First-principles data

* Sc$_4$SiSe$_2$ [Cmcm, no. 63]: r2SCAN plasma frequency 2.32 eV, Fermi velocity v$_F$ (rms) 2.65 ×10⁵ m/s, ρ$_0$ × λ 25.4 ×10⁻¹⁶ Ω m², smallest principal plasma frequency 1.85 eV, largest intraband plasma frequency 2.61 eV, ρλ product along the best axis 20.6 ×10⁻¹⁶ Ω m²
* Al$_3$Ni$_2$Y [P6/mmm, no. 191]: r2SCAN spectral position of the reflectivity minimum 450 nm, R$_{min}$ at the reflectivity dip 41 %
* CdSb$_2$ [P4$_3$2$_1$2, no. 96]: r2SCAN with spin–orbit coupling valence-band spin splitting Δ$_v$ 19 meV, spin-splitting energy ΔE (CB) 0.00 meV
* YTiSbO6 [P-31c]: r2SCAN average QTAIM atomic volume of Y 12.9 Å^3, average QTAIM atomic volume of Ti 6.8 Å^3, average QTAIM atomic volume of Sb 8.8 Å^3, average QTAIM atomic volume of O 14.0 Å^3
* ScCe$_3$O$_4$Br$_4$ [Amm2, no. 38]: r2SCAN+rVV10 shifted to the HSE06 gap n$_∞$ 1.96, optical permittivity ε$_{opt}$ 3.83, index of refraction at 589 nm 1.99, static electronic birefringence 0.080, Δn at 589 nm 0.084, Abbe coefficient 43
* Mn$_2$CrSi$_6$ [C222, no. 21]: r2SCAN valence-band separation E$_{v1}$ − E$_{v2}$ within the VBM spin channel 0.48 eV
* RuCa$_2$O$_4$ [I4/mmm, no. 139]: r2SCAN imaginary part of the interband dielectric function at 0.5 eV 1.5, imaginary part of the interband dielectric function at 0.75 eV 0.34, imaginary part of the interband dielectric function at 1 eV 0.15, imaginary part of the interband dielectric function at 1.25 eV 0.07, imaginary part of the interband dielectric function at 1.5 eV 0.01, imaginary part of the interband dielectric function at 2 eV 0.04
* ZnBi$_4$O$_9$ [P2/c, no. 13]: r2SCAN elastic constant C$_{46}$ 1.7 GPa